DFT results

Tl₂PdBr₄Cl₂ [I4/mmm, #139] / PET-MAD-S 1.6 (machine-learned potential) (remark: doubtful: the cell and its end members may not have kept one structure) / energy relative to the composition-weighted average of PdTl₂Cl₆ and PdTl₂Br₆ in their Fm3̄m forms 0.987 meV per atom